WC run on C4 Si3 Ta1 in P3m1, no. 156, -1.5% uniaxial strain along [11-20] finished: density of states N(E) averaged over approximately EF ± 0.4 eV = 0.158 states/eV per atom
GGA-PBE run on Al4 Au1 Cu1 in Cccm, no. 66, +2.4% uniaxial strain along [100] finished: density of states N(E) averaged over approximately EF ± 0.4 eV = 0.364 states/eV per atom, E(ε) − E(0) = 2.557 meV atom⁻¹, axial stress under uniaxial loading (tensile positive) = 1.882 GPa
LDA run on B4 Co1 Ir10 Mg4 Ni1 in P4/m, no. 83, -3.6% biaxial strain in the (001) plane finished: density of states N(E) averaged over approximately EF ± 0.4 eV = 0.656 states/eV per atom, electron spin polarization in an energy window around EF = -8.73 %, largest atomic spin magnetic moment = 1.392 Bohr magnetons
r2SCAN+rVV10 run on BaMoP2O8 in C2/m, +0.8% biaxial strain in the (001) plane (remark: doubtful) finished: density of states N(E) averaged over approximately EF ± 0.4 eV = 0.215 states/eV per atom, electron spin polarization in an energy window around EF = 100 %
LDA run on N6 Sn1 Ti5 in C2/m, no. 12, +3% biaxial strain in the (001) plane finished: density of states N(E) averaged over approximately EF ± 0.4 eV = 0.513 states/eV per atom
GGA-PBEsol run on FePtNi2 in Pmm2 finished: density of states N(E) averaged over approximately EF ± 0.4 eV = 0.918 states/eV per atom, electron spin polarization in an energy window around EF = -52.89 %, largest atomic spin magnetic moment = 3.006 Bohr magnetons
GGA-PBEsol run on Pt1 Si1 Ti1 in Pnma, no. 62, on the lattice of TiCoSi finished: density of states N(E) averaged over approximately EF ± 0.4 eV = 0.360 states/eV per atom
rev-vdW-DF2 run on B6N5As in Amm2 finished: density of states N(E) averaged over approximately EF ± 0.4 eV = 0.085 states/eV per atom